MACE-MPA-0 (machine-learned potential) run on trigonal LiNbO3 finished: formation energy = -2.64 eV/atom; vs expt.: formation enthalpy -1365.2 kJ/mol, or -2.8299 eV/atom (hexagonal, 298 K)
DFT-r2SCAN run on orthorhombic cobalt vanadium arsenide CoVAs2 [Pmn21, #31] (remark: doubtful: it includes the strain energy of another functional's geometry) finished: formation energy = -0.41 eV/atom
SevenNet-0 (machine-learned potential) run on orthorhombic BaCdPb2 intermetallic [Amm2, #38] (remark: doubtful: it relaxed to a cell whose proportions differ from the given one's by over 8%) finished: formation energy = -0.28 eV/atom
DFT-PBEsol run on Ni4MgGe [P-6m2] finished: formation energy = -0.17 eV/atom
SevenNet-l3i5 (machine-learned potential) run on monoclinic B6N5As [Cm, #8] (remark: doubtful: it includes the strain energy of another functional's geometry) finished: formation energy = -0.86 eV/atom
RPBE+D3 run on hexagonal sodium sulfide NaS2 [P63/mmc, #194] finished: formation energy = 0.18 eV/atom; vs expt.: NaS2 (I-42d): formation enthalpy -0.711 eV/atom (298 K)
DFT-PBEsol run on ilmenite CdSnO3 [R-3] finished: formation energy = -1.51 eV/atom
WC run on frankdicksonite (BaF2) finished: formation energy = -3.92 eV/atom; vs expt.: formation enthalpy -287.7 kcal/mol, or -4.1586 eV/atom
rev-vdW-DF2 run on tetragonal hafnium tantalum germanide HfTaGe2 [P4/mmm, #123] finished: formation energy = -0.24 eV/atom
WC run on cubic barium zirconium titanium oxide Ba2ZrTiO6 [Fm-3m, #225] (remark: doubtful: it includes the strain energy of another functional's geometry) finished: formation energy = -3.52 eV/atom
PET-MAD-S 1.6 (machine-learned potential) run on MoP [P63/mmc], started as P63/mmc finished: formation energy = -0.69 eV/atom
PET-MAD-S 1.6 (machine-learned potential) run on rhombohedral TlAsF6 [R-3, #148] finished: formation energy = -2.36 eV/atom
DFT-PBE run on tetragonal ruthenium niobium oxide RuNbO4 [I-4m2, #119] finished: formation energy = -1.73 eV/atom
SevenNet-0 (machine-learned potential) run on rhombohedral Au2NiSn3 intermetallic [R-3c, #167] finished: formation energy = -0.17 eV/atom
LAK run on rhombohedral Au4InBi intermetallic [R3, #146] (remark: doubtful: it includes the strain energy of another functional's geometry) finished: formation energy = 0.09 eV/atom
DFT-PBEsol run on trigonal Hf4Ti2CN5 [P-3m1, #164] finished: formation energy = -1.68 eV/atom